Calculated properties

Task: estimate the rVV10 result for orthorhombic Zr2Br5Cl [Amm2].
Answer: DOS near EF (about ±0.4 eV) 0.673 states/eV per atom

Q: What does MVS give for a neutral copper vacancy in tetragonal Ti2MnPt2CuAl2 [P-4m2] (cell size N_atoms = 32)?
A: The DOS near EF (about ±0.4 eV) is 0.466 states/eV per atom.

Q: What does r²SCAN give for a zinc-for-platinum substitution in orthorhombic CaPtGe [Imm2] (1/8 substitution)?
A: The DOS near EF (about ±0.4 eV) is 0.285 states/eV per atom.

Task: estimate the r²SCAN-L result for Si substituting for C in V4SnC2Se [P-6m2] (1 in 8).
Answer: DOS near EF (about ±0.4 eV) 0.721 states/eV per atom

Q: What does PBEsol give for a neutral B interstitial in Ta2NbMoCo8 [P3m1] (36-atom cell)?
A: The DOS near EF (about ±0.4 eV) is 1.352 states/eV per atom and the largest atomic spin magnetic moment is 0.000 μB.

Q: What does BEEF-vdW give for orthorhombic CaTi2O4 [Cmcm]?
A: The DOS near EF (about ±0.4 eV) is 0.458 states/eV per atom.

Q: What does r²SCAN give for a tin-for-silicon substitution (site 1 of 6) in tetragonal PdNi2Si3 [P4mm] (1/24 substitution)?
A: The DOS near EF (about ±0.4 eV) is 0.291 states/eV per atom.

Task: estimate the r²SCAN+rVV10 result for a tantalum-for-yttrium substitution in orthorhombic YNiGe [Pnma] (1/8 substitution).
Answer: DOS near EF (about ±0.4 eV) 0.505 states/eV per atom